{"formula": "Cl at the Σ5 (310)[001] symmetric tilt grain boundary in bcc Mo", "case": "substituting for Mo, 1.27 solute atoms per nm²", "xc": "PBEsol + Landauer transport", "remark": "the same calculation in r2SCAN missed its lab check on pure metals' clean boundaries; may not be converged", "specific resistance added to the clean boundary's [fΩ m²]": 0.184, "specific resistance [fΩ m²]": 0.822, "mean electron reflection probability [%]": 51.0, "Landauer conductance per area [×10¹⁵ S/m²]": 0.6204}